DFT results

We ran SevenNet-l3i5+D3(BJ) (machine-learned potential) on a neutral B-site vacancy (site 3 of 5) in As4B5Sb (R3m) (relative to the pure elements, supercell of 30 atoms) and found that its formation energy is 1.29 eV.